Simulation summary

When monoclinic RbBa₂VF₈ (P2/m) is calculated with hybrid DFT (HSE06), the computed smallest direct band-gap energy Eg,dir is 3.70 eV. We ran hybrid DFT (HSE06) on monoclinic NaBrO₄·H₂O (C2/c) and found that its computed smallest direct band-gap energy Eg,dir is 5.68 eV and its computed E_gap with SO coupling is 5.67 eV. We ran r²SCAN+rVV10 on monoclinic RbCeSnSe₃ (P2₁/m) and found that its computed smallest direct band-gap energy Eg,dir is 0.52 eV and its computed E_gap with SO coupling is 0.37 eV. When monoclinic OsSbS (P2₁/c) is calculated with GW (G₀W₀@r²SCAN), the computed smallest direct band-gap energy Eg,dir is 1.67 eV, the renormalisation factor Z at the valence-band maximum is 0.77, the renormalisation factor Z at the conduction-band minimum is 0.77, the computed E_gap with SO coupling is 1.50 eV and the computed smallest direct gap including spin–orbit coupling (SOC) is 1.59 eV. Measurements on it find a band gap of 1.2 eV (thermal gap, from data above 700 K, resistivity vs temperature). We ran hybrid DFT (HSE06) on tetragonal CsK₂FeH₆ (I4/mmm) and found that its computed smallest direct band-gap energy Eg,dir is 3.08 eV. We ran hybrid DFT (HSE06) on rhombohedral PaHS₂ (R3m) and found that its computed smallest direct band-gap energy Eg,dir is 2.61 eV, its computed E_gap with SO coupling is 2.19 eV and its computed smallest direct gap including spin–orbit coupling (SOC) is 2.39 eV. We ran hybrid DFT (HSE06) on KNpBr6 (C2/m) and found that its computed smallest direct band-gap energy Eg,dir is 1.88 eV. When C16H7CuN9 (P-1) is calculated with hybrid DFT (HSE06), the computed smallest direct band-gap energy Eg,dir is 2.65 eV. When Sr2CrSnO6 (P4/mmm) is calculated with hybrid DFT (HSE06), the computed smallest direct band-gap energy Eg,dir is 2.41 eV and the computed E_gap with SO coupling is 2.39 eV. We ran hybrid DFT (HSE06) on LiAgCu2Cl4 (I-42m) and found that its computed smallest direct band-gap energy Eg,dir is 2.85 eV and its computed E_gap with SO coupling is 2.78 eV. When triclinic C₁₀H₇BF₂N₂O₂ (P-1) is calculated with hybrid DFT (HSE06), the computed smallest direct band-gap energy Eg,dir is 3.22 eV and the computed E_gap with SO coupling is 3.16 eV. We ran hybrid DFT (HSE06) on NaPmMgBr6 (P-31c) (remark: 4f levels left out) and found that its computed smallest direct band-gap energy Eg,dir is 5.13 eV. When orthorhombic KNbO(SeO₃)₂ (Cmc2₁) is calculated with hybrid DFT (HSE06), the computed smallest direct band-gap energy Eg,dir is 4.42 eV and the computed E_gap with SO coupling is 4.38 eV. When orthorhombic Ca₃MnN₄ (Pmn2₁) is calculated with hybrid DFT (HSE06), the computed smallest direct band-gap energy Eg,dir is 1.56 eV. We ran hybrid DFT (HSE06) on trigonal Rb₃As₅O₉ (P31m) and found that its computed smallest direct band-gap energy Eg,dir is 4.39 eV and its computed E_gap with SO coupling is 4.35 eV. When monoclinic C₁₀H₁₄Cl₄CoN₄ (C2/c) is calculated with hybrid DFT (HSE06), the computed smallest direct band-gap energy Eg,dir is 4.11 eV. We ran hybrid DFT (HSE06) on orthorhombic CaZn₃O₄ (Amm2) and found that its computed smallest direct band-gap energy Eg,dir is 2.87 eV and its computed E_gap with SO coupling is 2.84 eV. When rhombohedral Ag₃WO₃F₃ (R3) is calculated with hybrid DFT (HSE06), the computed smallest direct band-gap energy Eg,dir is 3.64 eV, the computed E_gap with SO coupling is 3.13 eV and the computed smallest direct gap including spin–orbit coupling (SOC) is 3.54 eV. When monoclinic C₁₆H₂₀N₂O (C2) is calculated with hybrid DFT (HSE06), the computed smallest direct band-gap energy Eg,dir is 4.50 eV and the computed E_gap with SO coupling is 4.50 eV. We ran hybrid DFT (HSE06) on monoclinic Ag₃GeF₇ (Cm) and found that its computed smallest direct band-gap energy Eg,dir is 2.92 eV and its computed E_gap with SO coupling is 2.51 eV. We ran hybrid DFT (HSE06) on monoclinic Ca₂ZnSnF₈ (P2/m) and found that its computed smallest direct band-gap energy Eg,dir is 5.21 eV, its computed E_gap with SO coupling is 4.44 eV and its computed smallest direct gap including spin–orbit coupling (SOC) is 5.18 eV. When tetragonal Rb₂SeBr₄Cl₂ (I4/mmm) is calculated with hybrid DFT (HSE06), the computed smallest direct band-gap energy Eg,dir is 2.85 eV and the computed E_gap with SO coupling is 2.38 eV. When triclinic C₁₇H₁₆N₂S₃ (P-1) is calculated with hybrid DFT (HSE06), the computed smallest direct band-gap energy Eg,dir is 3.75 eV and the computed E_gap with SO coupling is 3.75 eV. When rhombohedral Ba₃MnUS₆ (R-3c) is calculated with hybrid DFT (HSE06), the computed smallest direct band-gap energy Eg,dir is 2.23 eV. We ran hybrid DFT (HSE06) on triclinic C₁₈H₁₀Cl₂N₂O₂ (P-1) and found that its computed smallest direct band-gap energy Eg,dir is 1.82 eV and its computed E_gap with SO coupling is 1.77 eV. When monoclinic VSe₄ (C2/c) is calculated with hybrid DFT (HSE06), the computed smallest direct band-gap energy Eg,dir is 1.49 eV. We ran DFT (r2SCAN) on rhombohedral AgCoSe₂ (R3m) and found that its computed smallest direct band-gap energy Eg,dir is 0.78 eV. We ran hybrid DFT (HSE06) on orthorhombic La₂CuGaSe₅ (Cmc2₁) and found that its computed smallest direct band-gap energy Eg,dir is 1.40 eV and its computed E_gap with SO coupling is 1.34 eV. When trigonal (NH₄)₂CrF₆ (P-3m1) is calculated with hybrid DFT (HSE06), the computed smallest direct band-gap energy Eg,dir is 3.20 eV. When cubic Fr₂AgSbCl₆ (Fm-3m) is calculated with hybrid DFT (HSE06), the computed smallest direct band-gap energy Eg,dir is 3.27 eV, the computed E_gap with SO coupling is 2.13 eV and the computed smallest direct gap including spin–orbit coupling (SOC) is 3.19 eV. We ran r²SCAN+rVV10 on triclinic C₁₈H₂₂CuN₄O₈S₂ (P-1) and found that its computed smallest direct band-gap energy Eg,dir is 1.15 eV. We ran hybrid DFT (HSE06) on RbSrNbO4 (P21/m) and found that its computed smallest direct band-gap energy Eg,dir is 5.65 eV and its computed E_gap with SO coupling is 5.63 eV.